Computed values

MACE-MPA-0 (machine-learned potential) predicts that RhCo3 (Cmmm) has a Voigt–Reuss–Hill shear modulus of 112.2 GPa and an isotropic Young's modulus in the Voigt–Reuss–Hill (VRH) scheme of 284.9 GPa.